Q: What does ωB97X-D3(BJ) give for the gas-phase reaction Al(CH3)3 + HBr → Al(CH3)2Br + CH4?
A: The length of the newly formed Al–Br bond in the first product is 2.27 angstrom, the first-product Mayer bond order for the newly created Al–Br bond is 1.12, the Al Hirshfeld charge (first product) is 0.55 e, the length of the new hydrogen–carbon bond in the second reaction product is 1.10 angstrom and the BO_Mayer(H–C) of the new bond in product 2 is 1.00.

Task: estimate the RPBE//rev-vdW-DF2 result for the reaction Ru(acac)3(g) + 23/2 O3(g) → Ru(s) + 15 CO2(g) + 21/2 H2O(g) (acac: acetylacetonate) (remark: this method missed its lab check, putting depositions too far uphill).
Answer: electronic energy of reaction -88.16 eV, ΔrG at 200 °C, pi = 1 bar for every gas -96.54 eV, ΔrG at 300 °C, pi = 1 bar for every gas -98.35 eV and ΔrG at 400 °C, pi = 1 bar for every gas -100.13 eV

Q: What does r²SCAN+rVV10 give for the reaction La(dmpe)* + 3 Cl* → La vacancy + LaCl3(dmpe)(g) (dmpe = 1,2-bis(dimethylphosphino)ethane) at a top La atom (originally bonded to 8 Cl) on LaCl3(10-10) (1.96 nm² cell) (remark: not checked against measurements)?
A: The energy change on desorption of the etch product is 5.10 eV.

Q: What does rev-vdW-DF2 give for the surface reaction acac(ads) + O(ads) → CH3C(O)CHC(CH2)O(ads) + OH(ads) on Ir(100) (acac: acetylacetonate) (remark: this method missed its lab check)?
A: The ΔE‡ from the separately adsorbed reactants is 0.87 eV.

Task: estimate the optB88-vdW//rev-vdW-DF2 result for the step SiH2I2* → SiHI2* + H* on EtCp-precovered NiSi(111) (Ni/Si termination, 1.9 EtCp nm⁻²) (1.54 nm² cell) (remark: not checked against measurements).
Answer: reaction energy for separately adsorbed reactants and products -1.34 eV

Q: What does PBEsol ΔSCF on r²SCAN geometries give for a defect pair of Ca replacing Ga and Li at an interstitial site (Ca_Ga–Li_i) in gallium nitride GaN (charge 0, atom: Ca with 4 N at 2.22 to 2.24 Å, part of the defect) (remark: such values missed their lab check, which had only other elements)?
A: The Ca 2p core-level shift with respect to Ca_Ga in the -1 charge state is 0.41 eV.

Task: estimate the r²SCAN result for Pt2Si (I4/mmm) (in shear on (011) along [11-1], other stresses relaxed).
Answer: shortest Pt–Pt bond length at peak stress among bonds present in the unstrained crystal 2.8 angstrom, longest Pt–Pt bond length at peak stress (bonds as defined in the unstrained crystal) 2.93 angstrom, shortest interatomic distance d(Pt–Si) at the highest stress for pairs that were neighbours before straining 2.44 angstrom and d_max(Pt–Si) at peak stress over pairs that are neighbors at zero strain 2.50 angstrom

Q: What does r²SCAN give for an O atom (bonded to 3 Ga; 2.90 Å from the defect) at an O vacancy holding one H (charge +1; as H on metal; the missing O was bonded to 3 Ga; nearest metals Ga at 1.8 Å, Ga at 2.3 Å, Ga at 3.1 Å, Zn at 3.1 Å and Ga at 3.5 Å) in amorphous gallium-zinc oxide (5:1 Ga:Zn) (remark: not checked against measurements; a learned potential made the glass; without the cell's charged background, about 0.2 eV higher per unit of positive charge; with the core hole its sign may differ)?
A: The initial-state O 1s core-level binding energy shift relative to the O average in the defect-free film is 0.62 eV and the initial-state O 1s core-level shift (CLS) from the same atom's binding energy in the pristine structure is 0.10 eV.

Task: estimate the GGA-PBEsol result for the band of the B-B stretch of BH2 bonded to B (mixed with the skeletal bend at Si bonded to B and three Si; one mode per cell) at the reacting site after the step Si-H* + B2H6 → Si-B2H5* + H2 on Si(100)-(2×1):H with one H bonded to each Si of every dimer (1.2 nm² cell) (remark: the product may have lower forms).
Answer: ν̃_harm 817 cm-1

Q: What does HSE06 give for a defect pair of Sb replacing Sn and Zn replacing Sn (Sb_Sn–Zn_Sn) in rutile SnO2 (P42/mnm) (charge +1, spin 1, about C1 symmetry, nucleus: Zn with 5 O at 1.95 to 2.22 Å, part of the defect, 2.29 Å from the atom with the most spin) (remark: the isotropic part lacks core polarization)?
A: The ⁶⁷Zn A-tensor principal value closest to zero is -5.39 MHz, the principal component of A(⁶⁷Zn) with the second-largest absolute value is -6.16 MHz and the zinc-67 hyperfine interaction along the principal axis of strongest coupling is -6.58 MHz.

Task: estimate the r²SCAN result for a defect pair of Ti replacing Mg and a vacant O site (Ti_Mg–Va_O) in magnesium oxide MgO (in its lowest form at each charge) (remark: not checked against measurements).
Answer: (0/-) defect level above the top of the valence band 5.40 eV, ∂(ε(0/-1) − E_VBM)/∂P 24 meV/GPa and rate of change with pressure of EC − ET for the (0/-1) level 37 meV/GPa

Task: estimate the transition-state theory on r²SCAN+rVV10 result for one adsorbed Al atom at an A-type step (square microfacet) of Al(111) with an alternating Al–Zn step edge (remark: this method missed its lab check on barriers; the adatom is metastable, as it's lower once it enters or rearranges the surface; the added element's arrangement is assumed).
Answer: jump rate per path parallel to the step at its foot, 25 °C 84000 s⁻¹, jump rate per path parallel to the step at its foot, 100 °C 3.2e+06 s⁻¹, jump rate per path parallel to the step at its foot, 250 °C 2e+08 s⁻¹ and jump rate per path parallel to the step at its foot, 400 °C 2e+09 s⁻¹

Task: estimate the RPBE//r²SCAN+rVV10 result for the etch reaction FeF3(s) + CH4(g) → FeF2(CH3)(g) + HF(g) of bulk crystalline FeF3 (R-3c) (remark: only r2SCAN+rVV10 has a lab check's verdict).
Answer: overall reaction energy per atom removed 2.14 eV

Q: What does r²SCAN give for an O atom (bonded to 3 In and 1 Ga; 3.97 Å from the defect) at interstitial H (charge -1; as a hydroxyl; nearest metals Ga at 2.3 Å, Zn at 2.6 Å, In at 2.7 Å, Ga at 2.7 Å and Ga at 3.0 Å) in amorphous indium gallium zinc oxide with an atomic ratio of In:Ga:Zn = 3:2:1 (remark: not checked against measurements; a learned potential made the glass; it may ionize in a larger cell; metals trap two of the electrons, and in HSE06 such forms are almost never as stable as charge +1; without the cell's charged background, about 0.2 eV higher per unit of positive charge; with the core hole its sign may differ)?
A: The initial-state O 1s core-level binding energy shift relative to the O average in the defect-free film is 0.45 eV and the initial-state O 1s core-level shift (CLS) from the same atom's binding energy in the pristine structure is 0.20 eV.

Task: estimate the ωB97M-V/C-PCM//B3LYP-D4 result for the aqueous cleavage of the Si-O bond of Si(OH)3-OC(O)CH3 (a cluster model of deposited SiO2) by water (helped by H3PO4) (3 further explicit waters, etchant at 1 mol/L, associative path) (remark: this method missed its lab check).
Answer: largest free energy barrier at 25 °C measured from the reactants or any preceding minimum 51.4 kJ mol⁻¹ and base-10 logarithm of the per-bond Eyring rate in s⁻¹ at 25 °C and an etchant concentration of 1 mol L⁻¹ 3.8

Q: What does r²SCAN+rVV10 give for an orthorhombic (Pca2_1) Hf0.5Zr0.5O2(001) ferroelectric capacitor with Ti-terminated TiN(111) electrodes at zero bias (8 cation planes thick, ordered alloy, rock-salt TiN strained to fit the film, abrupt single-domain model, polarization counted from cubic fluorite, polarized from bottom to top, with one added H atom between cation planes 4 and 5 from the bottom, one per 79 Å², neutral cell, planes counted from the interface that the polarization points away from) (remark: not checked against measurements; the film became distorted at an interface)?
A: The shift of the local bands in cation layer 7 caused by the defect, measured from the Fermi energy is -0.06 eV and the shift of the local bands in cation layer 8 caused by the defect, measured from the Fermi energy is -0.01 eV.

Task: estimate the ωB97X-D3(BJ) result for the gas-phase ligand exchange Cu(hfac)(vtms) + BH3 → CuH(vtms) + BH2OC(CF3)(CHC(CF3)(O)) (hfac: hexafluoroacetylacetonate, vtms: vinyltrimethylsilane, SiC5H12).
Answer: ΔSr(T = 298 K, P = 1 bar) 36.5 J/(mol K) and reaction zero-point energy change ΔE_ZPE 8.6 kJ mol⁻¹

Task: estimate the rev-vdW-DF2 result for the band of the in-plane vibration of H bonded to three W (mixed with the up-and-down vibration of H bonded to three W; the higher in wavenumber of 2 such; one mode per cell) at the reacting site before the step Cl* + H* → HCl (earlier: HCl dissociates at a bond to H) on bare W(110) (1.1 nm² cell) (remark: not checked against measurements).
Answer: infrared band strength per cell for out-of-plane polarisation 0.2 km/mol

Q: What does HSE06 give for interstitial O atom in the vicinity of the a-Al2O3/a-SiO2 interface (5.5 Å into the amorphous Al2O3 from interface 2, bonded to 1 O at charge +2, bonded to 2 Al at charge -2) (remark: one site in one model)?
A: The net spin moment, q = +1 is 1 Bohr magnetons, the minimum bond length at the O atom (O–O bond), charge state +1 is 1.298 angstrom, the q_IAO(O), charge state +1 is -0.21 e and the largest atomic Hirshfeld spin population, on O, charge state +1 is 0.49 Bohr magnetons.

Q: What does LDA give for polar orthorhombic (Pca21) Hf0.5Zr0.5O2 with Pr on 6.25% of the cation sites and compensating vacancies on 1.56% of the O sites (stress-free, one quasi-random Hf15Zr15Pr2O63 cell, single domain, axis 1 the long one and 3 along the polarization as counted from fluorite) (remark: not checked against measurements)?
A: The piezoelectric coefficient d33 is -3.7 pm/V, the piezoelectric coefficient d31 is -0.5 pm/V, the piezoelectric coefficient d32 is -2.8 pm/V, the piezoelectric coefficient d15 is -1.9 pm/V, the piezoelectric coefficient d24 is 8.4 pm/V and the piezoelectric strain coefficient d33,f of a laterally clamped film, along c is -4.87 pm/V.

Task: estimate the RPBE on r²SCAN geometries result for La_Ti in a-TiSi (mean over sites) (remark: not checked against measurements; a learned potential made the glass; some hops differ from the host atom's; only 1 site gave a value; sites were chosen for an easy hop of the host's atom).
Answer: relative activation energy for vacancy hopping vs Ti (barrier difference less binding) -1.34 eV

Task: estimate the rev-vdW-DF2 result for SiH2I on CH2CHCH2-covered, Si-terminated NiSi2(111) (CH2CHCH2 coverage 5.2 nm⁻²) (1.15 nm² cell) (remark: the surface itself rearranges; the layer has a lower arrangement that the search missed; the search may have missed a lower arrangement of the layer).
Answer: shortest Si_ads–Si_surf distance 2.34 angstrom, d_max(Si-H) within the adsorbate 1.49 angstrom and Si–I bond distance in the adsorbate 2.53 angstrom

Task: estimate the LAK ΔSCF on r²SCAN geometries result for an O atom (neighbours Ga at 1.92 Å (which has 4 O), Ga at 1.94 Å (4 O), Zn at 2.01 Å (3 O), Zn at 2.07 Å (4 O); 3.51 Å from the defect) at an O vacancy holding one H (charge +1; as H on metal; the missing O was bonded to 1 Ga and 3 Zn; nearest metals Zn at 1.9 Å, Zn at 1.9 Å, Ga at 2.4 Å, Zn at 3.0 Å and Ga at 3.4 Å) in amorphous In-Ga-Zn oxide (In:Ga:Zn = 1:3:2) (remark: not checked against measurements; a learned potential made the glass; without the cell's charged background, about 0.2 eV higher per unit of positive charge).
Answer: O 1s binding energy relative to the average for oxygen in the defect-free film 0.88 eV

Q: What does HSE06 on r²SCAN geometries give for an In atom (bonded to 5 O; 2.88 Å from the defect) at an O vacancy holding two H (charge 0; as two H on metals; the missing O was bonded to 3 In; nearest metals In at 1.8 Å, In at 2.3 Å, In at 2.4 Å, In at 3.1 Å and In at 3.3 Å) in amorphous indium-zinc oxide (5:1 In:Zn) (remark: such values missed their lab check, which had only other elements; a learned potential made the glass)?
A: The C_Q (e²qQ/h) of ¹¹⁵In is -262 MHz.

Q: What does HSE06 give for In on Al's site near the interface of amorphous Al2O3 on amorphous InGaZnO4 (1.4 Å into the amorphous Al2O3 from interface 2, at a site bonded to 4 O) (remark: one site in one model)?
A: The net spin moment, q = 0 is 0.00 Bohr magnetons, the shortest bond length of the In atom, to O, charge state 0 is 2.002 angstrom and the q_IAO(In), charge state 0 is 1.26 e.

Task: estimate the r²SCAN result for a defect pair of C replacing Al and Y replacing Al (C_Al–Y_Al) in α-Al2O3 (charge -1) (remark: such values missed their lab check).
Answer: ΔEB(O 1s) w.r.t. perfect bulk (initial-state approx., 1 atom, 1.1 Å from defect center) 0.87 eV, ΔEB(O 1s) w.r.t. perfect bulk (initial-state approx., 1 atom, 1.8 Å from defect center) 0.88 eV, ΔEB(O 1s) w.r.t. perfect bulk (initial-state approx., 1 atom, 2.1 Å from defect center) -1.99 eV, ΔEB(O 1s) w.r.t. perfect bulk (initial-state approx., 1 atom, 2.3 Å from defect center) 0.99 eV, ΔEB(O 1s) w.r.t. perfect bulk (initial-state approx., 1 atom, 2.4 Å from defect center) -1.19 eV and ΔEB(O 1s) w.r.t. perfect bulk (initial-state approx., 1 atom, 2.6 Å from defect center) -0.50 eV

Task: estimate the r²SCAN result for an O atom (bonded to 1 In and 3 Zn; 2.89 Å from the defect) at an O vacancy (charge +2; the missing O was bonded to 2 In and 2 Zn; nearest metals Zn at 2.0 Å, In at 2.4 Å, Zn at 2.6 Å, In at 2.9 Å and Zn at 3.3 Å) in amorphous indium-zinc oxide (1:5 In:Zn) (remark: such values missed their lab check; a learned potential made the glass).
Answer: ¹⁷O C_Q -3.15 MHz and η (EFG) 0.77

Task: estimate the r²SCAN result for Co substituting for Al at the Σ5 (310)[001] symmetric tilt grain boundary in L12 Al3Sc (one solute atom per 1.06 nm²) (remark: not checked against measurements).
Answer: minimum segregation energy over all sites, relative to a substitutional site in bulk Al3Sc (negative if bound) -1.34 eV

Q: What does transition-state theory on r²SCAN+rVV10 give for the reaction Si-O + NH3 → Si-NH2 + H-O of one molecule with one Si-O bond in densified form of amorphous SiO2 (at one 1.65 Å bond picked for a low transition state, with the attacked Si bonded to 4 O, and the leaving O to 2 Si at an angle of 123° to the bond) (remark: not checked against measurements; the glass is a bond-switching model; no tunnelling or back reaction)?
A: The common logarithm of the preexponential factor A in s⁻¹ (T = 900 °C, zero-point contribution included) is 13.5.

Q: What does rev-vdW-DF2 give for Rh(EtCp)(chd) adsorbed on Rh(211) precovered with 11.2 H per nm² (1.78 nm² cell, chd: 1,3-cyclohexadiene) (remark: this method missed its lab check on clean surfaces; an adsorbate's ring lies on the surface, and has nearly left its metal; it binds differently on the clean surface)?
A: The E_ads − E_ads(clean surface), positive if weaker is 0.76 eV.

Task: estimate the LC-ωPBE-D3(BJ)/SMD//B3LYP-D4 result for the aqueous cleavage of the Si-O bond of Si(OH)3-OC2H5 (a cluster model of deposited SiO2) by water (3 further explicit waters, in pure water, an alternative to the lowest path found, associative path) (remark: this method missed its lab check).
Answer: largest free energy barrier at 25 °C measured from the reactants or any preceding minimum 93.7 kJ mol⁻¹

Q: What does r²SCAN give for a regular Ge-Ge bond with an additional H atom near the interface of GeO2 on Ge(001) after nitridation of the GeO2 (1.1 Å into the Ge from interface 2) (remark: one site in one model; the passivant doesn't stay bonded at the defect; the defect moves or rebonds away from this site; not checked against measurements)?
A: The E_bind of H (isolated-atom reference, positive = stable against loss of the atom), same charge 0 with and without the atom is 1.99 eV.